Computed values

## a single Al adatom on Al(111) with Au in a quarter of its top layer
GGA-PBEsol results
remark: not checked against measurements; the added element's arrangement is assumed
activation energy for adatom hopping along the easiest direction: 0.323 eV
exchange diffusion barrier with a surface atom: 0.446 eV